DFT results

formula & method & remark & result \\
\hline
amorphous Co45Fe35Al10B10 & r2SCAN meta-GGA & a learned potential made the glass & harmonic lattice specific heat CV at 500 K 0.479 J/g·K; harmonic lattice specific heat CV at 600 K 0.486 J/g·K \\
amorphous Hf59Zr41 oxynitride with 27% N & r2SCAN+rVV10 & a learned potential made the glass & harmonic lattice specific heat CV at 500 K 0.362 J/g·K; harmonic lattice specific heat CV at 600 K 0.374 J/g·K \\
amorphous SiSrOxNy (Si:Sr = 62:38, O:N = 63:37) & r2SCAN+rVV10 & a learned potential made the glass & harmonic lattice specific heat CV at 500 K 0.683 J/g·K; harmonic lattice specific heat CV at 600 K 0.719 J/g·K \\
amorphous Sn0.47Ga0.22In0.22W0.09O1.87 & r2SCAN+rVV10 & a learned potential made the glass & harmonic lattice specific heat CV at 100 K 0.161 J/g·K; harmonic lattice specific heat CV at 150 K 0.238 J/g·K; harmonic lattice specific heat CV at 200 K 0.298 J/g·K; harmonic lattice specific heat CV at 250 K 0.344 J/g·K; harmonic lattice specific heat CV at 300 K 0.377 J/g·K; harmonic lattice specific heat CV at 400 K 0.421 J/g·K \\